Computed values

According to LDA, C replacing N (site 1 of 8) in SiGe$_{5}$N$_{8}$ (Pm) (1/16 substitution) has a net magnetic moment of the simulation cell (spin only) of 0.996 μ_B and a maximum spin magnetic moment on a single atom of 0.546 μ_B.
According to r2SCAN+rVV10, Al replacing Cr in HfZrCrN$_{3}$ (P3m1) (1/6 substitution) (remark: doubtful) has a net magnetic moment of the simulation cell (spin only) of 2.719 μ_B.